Computed values

| crystal | symmetry | system | method | result | measured |
|---|---|---|---|---|---|
| AgCaI₂Br | C2 | - | DD-RSH-CAM | calculated minimum direct band gap 4.770 eV | - |
| Ru₆Nb₂B | Fm3̄m | - | GGA-PBEsol | Poisson's ratio (Voigt–Reuss–Hill average) 0.284; polycrystalline P-wave velocity 6.730 km/s; transverse elastic wave velocity in the polycrystal 3.694 km/s; ΘD (elastic) 514.9 K | - |
| Ir₆TaZr | P4/mmm | - | PET-MAD-S 1.6 (machine-learned potential) | lowest ω_opt(Γ) (< 0 if imaginary) 114.7 1/cm | - |
| SnIrMnTi | F4̄3m | - | HSE | lowest ω_opt(Γ) (< 0 if imaginary) 194.5 1/cm | - |
| In2GaAlP4 | I-4 | - | r2SCAN+D4 | atomic volume 22.7 Å^3/atom | - |
| ordered In₀.₈Al₀.₂P₀.₄As₀.₆ | R3m | - | GGA-PBEsol | ΔEf -0.24 eV/atom | - |
| cubic CdS | F4̄3m | uniaxially strained by +1.5% along [111], zero transverse strain | QSGW | calculated bandgap energy 2.58 eV | unstrained CdS (sphalerite, F-43m): band gap = 2.42 eV (298 K) |
| gamma-InSe | - | ε_biax = -1.2% in the (0001) plane | r2SCAN+D4 | strain energy per atom 2.413 meV atom⁻¹; half-trace of the in-plane stress tensor (compression negative) -1.058 GPa | - |